DFT results

bare Rh(111), surface Rh atom (bonded to 9 Rh, and to C and Ru of the adsorbate; 0.3 Å above the adsorbate-free surface's top heavy atom) beside intact adsorbed RuCp2, coverage 1.01 per nm² by RPBE ΔSCF on r2SCAN+rVV10 geometries (remark: its lab check passed, but had no case like this; partly dissociated, with a bond stretched by over 18%; at best metastable, as a reacted form is lower) → core-level Rh 3d5/2 binding energy (from the Fermi level, calibrated to one measured line) 306.98 eV, core-level Rh 3d5/2 binding-energy shift (relative to the substrate's own line) -0.24 eV